Simulation summary

At the r2SCAN on HSE06 geometries level, interstitial O in monoclinic O2Zr (charge +1, spin 1/2, about C1 symmetry, nucleus: Zr with 8 O at 2.10 to 2.30 Å, 2.19 Å from the atom with the most spin) (remark: this charge is never the stable one; the isotropic part is numerically unsure by about 3 MHz; the isotropic part lacks core polarization; in a test radical the isotropic part was over 25% off the all-electron value) shows an isotropic component of the ⁹¹Zr hyperfine tensor of 8.33 MHz.